Compound; System; Functional; Remark; Phononic thermal conductivity k_ph at 200 K [W m-1 K-1]; Phononic thermal conductivity k_ph at 400 K [W m-1 K-1]; Phononic thermal conductivity k_ph at 600 K [W m-1 K-1]
4H-silicon carbide; fluorine on the carbon site (FC), 4H polytype, hexagonal (h) C site, neutral, 1 unpaired electron, F relaxed off the site, 1e20 defects/cm³, averaged over directions; PBEsol (partly with r2SCAN force constants) + T-matrix and Boltzmann transport; "the same calculation in r2SCAN missed its lab check; leaves out scattering by the defect's spin or reorientation; may not be converged in the phonon mesh; from a small supercell, whose images affect the defect strongly; rough, as an atom is too loosely held to be harmonic"; 192; 101; 72.8